Task: estimate the rVV10 result for C$_{2}$H$_{7}$N$_{3}$O$_{2}$ (space group P$\bar{1}$, no. 2).
Answer: calculated smallest direct gap 3.500 eV

Task: estimate the DFT (r2SCAN) result for Pd$_{2}$AuSn (space group P4/mmm, no. 123).
Answer: lowest optical phonon at the zone centre (negative if imaginary) 52.04 cm⁻¹

Task: estimate the MS-PBEl result for Mo$_{2}$IrCo$_{5}$ (space group Amm2, no. 38) (+2.25% shear strain between [010] and [100]).
Answer: density of states within about 0.2 eV of the Fermi level 0.587 states/eV per atom, spin polarisation near the Fermi level 19.74 %, largest spin moment on one atom 1.073 μB, energy relative to the unstrained cell 2.126 meV/atom and shear stress 2.566 GPa

Task: estimate the HSE12s result for RuPtAl$_{2}$ (space group P4/mmm, no. 123).
Answer: calculated band gap 0.00 eV